At the hybrid DFT (HSE06) level, La4Ir2O9 in P321 shows a theoretical band gap of 3.22 eV.

According to DFT (r2SCAN), monoclinic KLi$_2$NbSi$_4$O$_{12}$ in C2, No. 5 has a theoretical band gap of 4.87 eV.

According to hybrid DFT (HSE06), LiMnPd14S16 in P1 has a theoretical band gap of 0.90 eV.

At the DD-RSH-CAM with spin-orbit coupling level, pyrochlore La2Hf2O7 in Fd-3m shows a theoretical band gap of 7.12 eV. Experiment gives La2Hf2O7 (Fd-3m) a band gap of 5.6 eV (film, photoconductivity).